Q: What does r2SCAN+rVV10 give for NiAu3Al8 (Pm-3m)?
A: The cell volume per atom is 17.2 Å3/atom.

Task: estimate the DFT-PBEsol result for ZnTeO4 (P2/c) (remark: without LO-TO splitting).
Answer: top zone-centre optical mode 751 cm⁻¹